DFT results

[PBEsol on r2SCAN geometries] extra iridium atom in amorphous SiO2 with an OH content of one group per six Si atoms, Fermi level at mid-gap (remark: not checked against measurements; the glass is a bond-switching model): preferred charge state = 0.00 e
[HSE06 ΔSCF on HSE06+D3(BJ) geometries] monolayer MoS2 capped with amorphous SiO2, O atom (bonded to 2 Si at 1.62 to 1.65 Å with an angle of 119°; 2.7 Å from the defect's centre; 6.0 Å into the amorphous SiO2 from the other interface) at an O vacancy (charge 0; 7.6 Å into the amorphous SiO2 from the interface) in a stack (remark: atoms' shifts narrowly missed their lab check; one small model of the interface): O 1s BE shift (reference: mean peak position inside the amorphous SiO2, defect absent) = -0.26 eV
[HSE06 on r2SCAN geometries (VASP)] boron phosphide (F-43m, cubic), N on P's site at the coherent twin boundary on (111), a rotation twin, charge 0, relative to its site in the bulk (remark: not checked against measurements): segregation energy in a hexagonally stacked layer 1.0 Å from the fault centre towards the cation face = 0.092 eV, segregation energy E_seg (negative if favorable) in locally cubic stacking, 1.6 Å from the fault center on the anion-face side = 0.015 eV, segregation energy E_seg (negative if favorable) in locally cubic stacking, 4.3 Å from the fault center on the anion-face side = 0.002 eV
[HSE06] hexagonal cadmium selenide, rhenium on the cadmium site (Re_Cd): E_ZPL (electron capture, initial charge +2) = 0.91 eV, relaxation energy for electron capture in charge state +2 = 0.22 eV, mean phonon energy E_ph for capture of an electron by the +2 charge state = 22 meV, lower limit on the Huang–Rhys factor for electron capture by a center of charge +2 = 10.1, classical activation energy for non-radiative electron capture by a centre of charge +2 = 0.54 eV, emission peak energy for radiative electron capture in charge state +2 = 0.69 eV
[LAK on r2SCAN geometries] amorphous InGaZnO4 of low density (5.53 g/cm³), O atom (neighbours In at 2.05 Å (which has 5 O), In at 2.08 Å (5 O), In at 2.13 Å (6 O); 2.53 Å from the defect) at an O vacancy with one H 2.7 Å away (charge -1; as H on metal; the missing O was bonded to 1 Ga and 2 Zn; the metals nearest to the vacant site are Ga at 1.4 Å, Zn at 1.8 Å, Ga at 2.9 Å, Zn at 3.4 Å and Ga at 3.7 Å) (remark: such values missed their lab check; a learned potential made the glass; metals trap two of the electrons, and in HSE06 such forms are almost never as stable as charge +1): ¹⁷O quadrupolar coupling constant C_Q = 5.17 MHz, η_Q = 0.39
[r2SCAN+rVV10] layered hexagonal phase of Zn0.67Mg0.33O with cerium on 2.08% of the cation sites and a compensating cation-vacancy concentration of 2.08% of those sites, constrained to stay flat, stress-free, one quasi-random Zn30Mg16CeO48 cell: mean net Bader charge of Zn = 1.30 e, mean net Bader charge of Mg = 1.74 e, mean net Bader charge of Ce = 2.27 e, mean net Bader charge of O = -1.44 e
[rev-vdW-DF2] atomic H adsorbed on Si-terminated IrSi(011) (axes b < a < c) precovered with 10.2 H per nm², 1.57 nm² cell: nearest-neighbour H_ads–Ir_surf distance = 1.61 Å
[r²SCAN] a-InGaZnO (In:Ga:Zn = 1:2:1), In atom (with a share of the trapped electrons; neighbours O at 2.11, 2.25, 2.40 and 2.42 Å; nearest metal Ga at 2.63 Å; 1.39 Å from the defect) at an O vacancy with one H 3.9 Å away (charge -1; as H on metal; the missing O was bonded to 1 In and 2 Ga; the metals nearest to the vacant site are In at 1.4 Å, Ga at 1.7 Å, Zn at 2.2 Å, Ga at 2.8 Å and Zn at 3.6 Å) (remark: not checked against measurements; a learned potential made the glass; metals trap two of the electrons, and in HSE06 such forms are almost never as stable as charge +1; without the cell's charged background, about 0.2 eV higher per unit of positive charge; with the core hole its sign may differ): initial-state ΔBE(In 1s) vs. the In mean in the defect-free film = 0.60 eV, initial-state ΔBE(In 1s) vs. the same atom without the defect = -0.09 eV
[r²SCAN] purple plague (Fm-3m, cubic), phosphorus interstitial defect (P_i), most stable site, P takes a site of Au and pushes that atom out, P next to 8 Al, host Au displaced off the lattice sites, P taken from PH3 with release of H2 (remark: not checked against measurements; the lowest interstitial has a host atom off its site, which may take a high barrier to reach; in the undisturbed crystal it would dissolve less, bind to vacancies more strongly and perhaps move faster): heat of solution without zero-point correction = 1.75 eV, E_sol (with ZPE) = 1.55 eV
[r2SCAN+rVV10] short-circuited W(110)/Pca2_1-HfO2(001)/W(110) heterostructure, 8 cation planes thick, bcc W strained to fit the film, abrupt single-domain model, polarization counted from cubic fluorite, with 1/2 N added for each outermost cation at its top interface, polarized away from the top interface, at the interface that the polarization points away from (remark: not checked against measurements): number of contacts from film N to electrode W, normalized by interface area = 11.5 per nm², min. contact length (film N to electrode W) = 1.99 Å, average N(film)–W(electrode) contact distance = 2.08 Å, number of contacts from film O to electrode W, normalized by interface area = 19.1 per nm², min. contact length (film O to electrode W) = 2.05 Å, average O(film)–W(electrode) contact distance = 2.18 Å
[ωB97X-D3(BJ)] product complex for the gas-phase abstraction reaction In(CH3)3 + O → In(CH2)(CH3)2 + OH, triplet: ΔS(298 K, 1 bar) relative to separated reactants = -91.7 J/(mol K), length of the additional In-O bond between the two reactants = 2.01 Å, In-O MBO (additional reactant–reactant bond) = 0.96, q_Hirshfeld (first reactant fragment) = 0.47 e, fragment spin population of reactant 1 = 1.97
[HSE06] boron nitride (F-43m, cubic), carbon on the boron site complexed with a boron vacancy (C_B–V_B), charge -1, spin 1/2, about Cs symmetry, nucleus: N with 3 B at 1.47 to 1.48 Å, 2.75 Å from the atom with the most spin, mean of 2 alike: principal component of A(¹⁴N) with the smallest absolute value = 6.10 MHz, intermediate-magnitude principal value of the ¹⁴N hyperfine tensor = 6.15 MHz, largest-magnitude principal value of the ¹⁴N hyperfine tensor = 19.5 MHz, part of the ¹⁴N hyperfine constant a_iso due to core-electron spin polarization = -4.14 MHz
[PBEsol] α-cristobalite SiO2(101) with 4.9 single silanols per nm², band of the symmetric C-H stretch of CH3 bonded to Si (3 modes per cell) at the reacting site before the step O-SiMe3* + ZrCp(NMe2)3 → O-Zr(C5H5)(NMe2)2* + SiMe3(NMe2) (earlier: SiMe3(NMe2) binds at O-H and loses NMe2 as HNMe2), 1.6 nm² cell (remark: such values missed their lab check in r2SCAN+rVV10): intensity-weighted harmonic frequency ΣI_iω_i/ΣI_i = 2945 cm⁻¹
[PBEsol] single Sn atom adsorbed at the B step edge (triangular microfacet) of Pd(111) (remark: the same calculation in r2SCAN+rVV10 missed its lab check on barriers; the program warned about an electronic state): upper-terrace surface diffusion activation energy, hop mechanism = 0.132 eV, barrier to adatom hopping along the ascending step edge, on the lower terrace side = 0.463 eV, activation energy for hopping down over the step edge, starting at the upper edge = 0.677 eV, Ehrlich–Schwoebel barrier for hopping (step-descent saddle energy minus terrace saddle energy) = 0.620 eV, step-descent barrier by exchange, from the upper step edge = 0.234 eV, Schwoebel barrier for exchange at the step edge (descent saddle less terrace saddle) = 0.177 eV
[RPBE//rev-vdW-DF2] SiH3SiHSiH3 adsorbed on Si-terminated tetragonal MoSi2(112) precovered with 2.4 (CH3)3CN per nm², 1.65 nm² cell (remark: the same calculation in rev-vdW-DF2 missed its lab check on clean surfaces; the layer rearranges into a higher form than its reference, and a lower one may exist): energy of formation from SiH4(g) and H2(g) = 0.96 eV
[r²SCAN] P substituting for W at the coincidence interface of tetragonal WSi2(110) with Ta-terminated WC-type TaN(0001), one solute atom per 0.71 nm², matched at 4:9 surface cells, rotated by 0.2°, TaN strained by 3.1% and 2.3% (remark: not checked against measurements; an idealized interface, with no sites tried inside the TaN): minimum segregation energy over all sites, relative to a substitutional site in bulk WSi2 (negative if bound) = -3.76 eV
[HSE06 on r2SCAN+rVV10 geometries] perovskite SrTiO3 with 1 Na for Sr and 1 Nb for Ti in 8 formula units, one quasi-random cell, stress-free, space group Cm (remark: not checked against measurements): calculated bandgap = 3.42 eV
[DD-r2SCAN] zinc-blende SiGe (F-43m), B on Si's site next to a vacancy of Si, an ordered alloy, net spin 1 μB at charge 0 and 2 μB at charge -1 (remark: the spin is unsure): ΔQ (0/-1) = 2.73 amu^½ Å, maximum atomic displacement between charge states 0 and -1 = 0.15 Å
[r²SCAN] wurtzite beryllium oxide, diffusion of the C_O-V_O complex, path: the lowest for long-range travel within one plane, charge -2 (remark: a rival form or path lies close; not checked against measurements): lowest eigenvalue of the saddle-point elastic dipole tensor relative to the orientation-averaged ground state (positive for lattice expansion) = 0.1 eV, ΔP_2 (ΔP_1 ≤ ΔP_2 ≤ ΔP_3), principal values of the saddle-point elastic dipole minus the orientation-averaged ground-state dipole, positive = expansive = 9.1 eV, max. principal value of the migration dipole tensor, transition state minus orientational average of the ground state (> 0 for expansion) = 17.0 eV
[PBEsol on HSE06 geometries] monoclinic HfO2 (P21/c), Si on Hf's site next to Y on Hf's site, charge 0, spin 1/2, about C1 symmetry, nucleus: Y with 7 O at 2.14 to 2.77 Å, part of the defect, 4.58 Å from the atom with the most spin (remark: a lower, rearranged state exists): ∫(ρ↑ − ρ↓) dV over the atom's Voronoi cell = 0.005 electrons
[r2SCAN+rVV10//rev-vdW-DF2] the reaction Ir(hfac)(CO)2* → Ir(hfac)(CO)* + CO* on Ir(211) precovered with 7.7 NH per nm², 1.82 nm² cell, hfac: hexafluoroacetylacetonate (remark: the same calculation in rev-vdW-DF2 missed its lab check on clean surfaces' barriers; it binds differently on the clean surface; the top lies below the separated reactants or products): transition-state destabilisation relative to the clean surface, both energies referenced to the gas (positive = less stable) = 2.79 eV
[ωB97X-D3(BJ)] first-order saddle point on the gas-phase protolysis pathway from BBr3 + CH3C(O)OH to BBr2OC(CH3)(O) + HBr, singlet path: length of the breaking B–Br bond = 2.54 Å, B–Br Mayer BO (bond being broken) = 0.43, length of the breaking H–O bond = 1.43 Å, H–O Mayer BO (bond being broken) = 0.23, distance between the B and O atoms of the bond being made = 1.41 Å, MBO of the forming B–O bond = 1.17
[PBEsol on HSE06 geometries] Si4O5N2 on (001) silicon, N vacancy (charge +1; 1.6 Å into the amorphous Si4O5N2 from the interface; nearest its centre are Si at 1.5 Å, Si at 1.6 Å and N at 2.5 Å) in a stack (remark: atoms' shifts narrowly missed their lab check; one small model of the interface): defect-induced initial-state N 1s core-level shift for one atom 2.9 Å from the defect center = 0.26 eV, initial-state Si 2p core-electron binding energy shift (ΔCEBE) induced by the defect on one atom lying 3.0 Å from its centre, the lower in value of 2 classes at that radius = 0.32 eV, initial-state contribution to the defect-induced Si 2p binding-energy shift ΔE_B of an individual atom 3.0 Å from the defect center (algebraically higher of 2 distinct shifts at that distance) = 1.19 eV, defect-induced initial-state N 1s core-level shift for one atom 3.0 Å from the defect center = 0.27 eV, initial-state Si 2p core-electron binding energy shift (ΔCEBE) induced by the defect on one atom lying 3.1 Å from its centre, the lower in value of 2 classes at that radius = 0.36 eV, initial-state contribution to the defect-induced Si 2p binding-energy shift ΔE_B of an individual atom 3.1 Å from the defect center (algebraically higher of 2 distinct shifts at that distance) = 0.46 eV
[RPBE//rev-vdW-DF2] reaction MoHCp(CO)3* → MoCp(CO)3* + H* on Mo(110) precovered with 9.1 NH per nm², 1.75 nm² cell (remark: the layer has a lower arrangement that the search missed; no saddle was found on the path): E_a,app along the proposed path (gas-phase reactant as reference) = -0.71 eV, change in peak energy of the proposed reaction pathway from the clean surface, both referenced to the gas phase = 2.18 eV